Computed values

1. cubic Sc2O3 (Ia-3), Al on Sc's site next to F on O's site, in its lowest form at each charge: DFT-HSE06 (remark: not checked against measurements) acceptor level (0/-) above E_v 5.40 eV, shift per unit pressure of the (0/-1) defect level measured from the valence band edge, E_T − E_V 18 meV/GPa, d[E_C − ε(0/-1)]/dP -10 meV/GPa
2. AlN, vacancy-hafnium pair (V(Al)–Hf(Al)), charge 0, spin 1, about Cs symmetry, nucleus: Al with 4 N at 1.87 to 1.89 Å, 1.87 Å from the atom with the most spin, mean of 2 alike, the lower in isotropic coupling's size of 2 such: r2SCAN on HSE06 geometries (remark: the sign means little, as η is near 1) quadrupole coupling constant C_Q(²⁷Al) -2.99 MHz
3. Si2H6* dissociation to SiH3SiH2* and H* on the Co/Si-terminated CoSi(100) surface at a preadsorbed Cl coverage of 8.5 nm⁻², simulation cell of 1.17 nm² in the surface plane: harmonic transition-state theory on RPBE//rev-vdW-DF2 (remark: the surface itself rearranges; it may split as it lands; the layer rearranges into a higher form than its reference, and a lower one may exist; the reactant is unbound in this method, so this means little) log10 of the forward rate constant in s⁻¹ at 200 °C -12.6, log10 of the forward rate constant in s⁻¹ at 300 °C -8.8, log10 of the forward rate constant in s⁻¹ at 400 °C -6.1
4. bare monoclinic-phase ZrO2 (-111) substrate, C atom (bonded to 3 H and C; one of 2 alike) of intact adsorbed ZnEt2, coverage 0.75 × 10¹⁴ cm⁻²: HSE06 ΔSCF on r2SCAN+rVV10 geometries (remark: its lab check passed, but had no case like this) C 1s binding energy (referenced to the vacuum level of the adsorbate-free surface, calibrated to one measured line) 289.72 eV
5. the reaction CH3NH2* → CH2NH2* + H* on Al/Ru-terminated RuAl(110): optB88-vdW//rev-vdW-DF2 (remark: not checked against measurements) ΔE of reaction with adsorbates at infinite separation -0.08 eV
6. surface-hydroxylated m-HfO2(-111) (2.3 OH_t and 2.3 OH_br per nm²), Cl atom (bonded to Hf of the surface) of reacted WCl6 (split into Cl5W (on Hf and O) and Cl (on Hf)), coverage 0.76 × 10¹⁴ cm⁻²: PBEsol ΔSCF on r2SCAN+rVV10 geometries (remark: not checked against measurements; other products may be lower) Cl 2p3/2 XPS chemical shift referenced to the Cl atom bonded to W in the free WCl6 molecule -2.87 eV
7. a free-standing (001) film of 6 cation layers cut from monoclinic (P21/c) ZrO2, 2×1 cell, bare, doped with 1 Si for Zr per 54 Å² cell, dopants in the outermost cation layer: one-shot HSE06 on r2SCAN+rVV10 orbitals and geometries (remark: not checked against measurements) reaction energy for Si doping from alpha-cristobalite, expelling monoclinic-phase ZrO2 -0.639 eV per Si
8. HCHO(ads) → CH2(ads) + O(ads) on Al-terminated D023-ZrAl3(110): rev-vdW-DF2 (remark: this method missed its lab check) activation energy from the adsorbed reactant 0.54 eV, transition-state energy referenced to the vapor-phase reactant -1.30 eV
9. rutile O2Ti (P4_2/mnm), cobalt substituting for titanium, spin state with total moment 4 μB for defect charge -1 and 3 μB for defect charge -2: DFT-r2SCAN (remark: the spin is unsure; a lower electronic state was found; depends on the cell's size; the host also self-traps holes; such energies were too low in their lab check) E_em for hole capture at q = -2 (vertical, if radiative) 0.28 eV, vertical absorption energy for exciting a valence band electron to the defect at charge -1 1.46 eV
10. wurtzite Al0.86B0.14N(0001) slab between two WSi2(110) contacts held at equal potential, 8 cation planes thick, ordered alloy with zigzag chains of the rarer cation, tetragonal WSi2 strained to fit the film, single domain: LDA on r2SCAN+rVV10 geometries (remark: the same calculation in HSE06 missed its lab check; an interface reacted) n-type Schottky barrier with polarisation pointing away from the interface 2.67 eV, electron Schottky barrier height with polarization pointing toward the interface 2.18 eV, Φ_p (P pointing away from the interface) 1.82 eV, Φ_p (P pointing toward the interface) 2.31 eV
11. reaction Sc(MeCp)3* → Sc(cyclo[C(CH2)CHCHCHCH])(MeCp)2* + H* on Sc/Si-terminated ScSi(010) (axes c < a < b): rev-vdW-DF2 (remark: this method missed its lab check; an adsorbed state has a lower form, perhaps behind a barrier) activation energy from the adsorbed reactant 0.87 eV
12. amorphous Ga-Zn-O with Ga:Zn = 5:1, O atom (bonded to 3 Ga at 1.81 to 1.98 Å), melt-quench model no. 5, without defects: r2SCAN with semicore states (remark: such values missed their lab check; a learned potential made the glass) ¹⁷O NMR quadrupolar coupling parameter C_Q 5.85 MHz